Simulation summary

Compound & Functional & Remark & E$_{ads}$ (vs. isolated atom, negative = bound) [eV] \\
\hline
lone Ta adatom on 1.5% biaxially compressed W(110) & PBEsol & the same calculation in r2SCAN+rVV10 missed its lab check on metal adatoms & -7.916 \\
one Ru adatom on the clean monoclinic HfO$_2$(-111) surface & rev-vdW-DF2 & the same calculation in r2SCAN+rVV10 missed its lab check on metal adatoms; the adatom is metastable, as it's lower once it enters or rearranges the surface & -3.086 \\
a single Os adatom on Rh(110) & r2SCAN+rVV10 & this method missed its lab check on metal adatoms; functionals disagree on its spin; the slab's magnetism may be an artefact & -6.548 \\
a single W adatom on Cu(100) with Ir in a quarter of its top layer & r2SCAN+rVV10 & this method missed its lab check on metal adatoms; a lower site may have been missed; the adatom is metastable, as it's lower once it enters or rearranges the surface; the adatom is partly embedded, or the surface buckles under it; the added element's arrangement is assumed & -5.394 \\
isolated Bi adatom on the bare InAs(110) surface & r2SCAN+rVV10 & this method missed its lab check on metal adatoms & -1.729 \\
Zn/Ge(100)-p(2×2) (single adatom, clean surface with buckled dimers) & r2SCAN+rVV10 & this method missed its lab check on metal adatoms & -1.251 \\
atomic Bi on a single SnS$_2$ sheet (1T polytype, isolated adatom) & rev-vdW-DF2 & the same calculation in r2SCAN+rVV10 missed its lab check on metal adatoms & -1.690 \\
a single F adatom on Mo(100) & RPBE & not checked against measurements & -5.142 \\
single V adatom on the Zn(0001) surface & r2SCAN+rVV10 & this method missed its lab check on metal adatoms & -2.035 \\
one Nb atom adsorbed on a monolayer of h-BN & PBEsol & the same calculation in r2SCAN+rVV10 missed its lab check on metal adatoms & -1.117 \\
a single C adatom on bare NiAl(110) & rev-vdW-DF2 & not checked against measurements & -6.722 \\
isolated O adatom on the bare TaC(100) surface & rev-vdW-DF2 & not checked against measurements & -6.271 \\
Mn/TiN(111) (single adatom, 1 ML NH adsorbed at next-layer N sites) & rev-vdW-DF2 & the same calculation in r2SCAN+rVV10 missed its lab check on metal adatoms; functionals disagree on its spin; an idealized termination & -2.292 \\
isolated Si atom on Ru(0001) precovered with 1 ML of fcc-site H & rev-vdW-DF2 & not checked against measurements & -4.664 \\
single Co adatom on θ-TaN(0001), with a full layer of NH in the places of the next N & r2SCAN+rVV10 & this method missed its lab check on metal adatoms; the program warned about an electronic state; the slab's magnetism may be an artefact; an idealized termination & -2.953 \\
single Pd adatom on the Au(111) surface & RPBE & the same calculation in r2SCAN+rVV10 missed its lab check on metal adatoms & -2.268 \\
a single Pt adatom on monolayer 1T-PtS2 & r2SCAN+rVV10 & this method missed its lab check on metal adatoms & -3.241 \\
a single Hf adatom on bare α-Al2O3(0001) & rev-vdW-DF2 & the same calculation in r2SCAN+rVV10 missed its lab check on metal adatoms; the adatom is metastable, as it's lower once it enters or rearranges the surface & -4.509 \\
single P adatom on the Ir(100) surface & r2SCAN+rVV10 & not checked against measurements & -6.724 \\
isolated Ti adatom on the bare GaAs(110) surface & PBEsol & the same calculation in r2SCAN+rVV10 missed its lab check on metal adatoms; the adatom is metastable, as it's lower once it enters or rearranges the surface; it lies within the top layers, so is no ordinary adatom; functionals disagree on its spin & -4.666 \\
isolated Mn adatom on the bare InP(110) surface & r2SCAN+rVV10 & this method missed its lab check on metal adatoms; the adatom is metastable, as it's lower once it enters or rearranges the surface & -2.500 \\
adsorbed W monomer on Ag(111) stretched biaxially by 3% & PBEsol & the same calculation in r2SCAN+rVV10 missed its lab check on metal adatoms & -2.765 \\
a single Na adatom on monolayer 1T-HfS2 & PBEsol & the same calculation in r2SCAN+rVV10 missed its lab check on metal adatoms & -2.452 \\
single Co adatom on the Nb(100) surface & r2SCAN+rVV10 & this method missed its lab check on metal adatoms & -4.873 \\
one Ru atom adsorbed on two Ti monolayers grown pseudomorphically on Ta(110) & r2SCAN+rVV10 & this method missed its lab check on metal adatoms; the added element's arrangement is assumed & -6.774 \\
single Mg atom adsorbed on the pristine β-Mo$_2$N(001) surface & rev-vdW-DF2 & the same calculation in r2SCAN+rVV10 missed its lab check on metal adatoms & -1.601 \\